{"formula": "Mg at the Σ7 (321)[-111] symmetric tilt grain boundary in fcc Ir", "case": "substituting for Ir 3.5 Å from the boundary plane, one solute atom per 0.83 nm²", "xc": "DFT (r2SCAN)", "remark": "this method missed its lab check", "impurity segregation energy with respect to the substitutional position in bulk Ir (negative = attractive) [eV]": -0.16}